First-principles data

crystal, space group, method, remark, ΔH_mix relative to AgBC4N4 (P-43m) and AgBC4P4 (P-43m) [meV/atom]
AgBC4PN3, R3m, PET-OMAD-S (machine-learned potential), doubtful: the cell and its end members may not have kept one structure, -20.37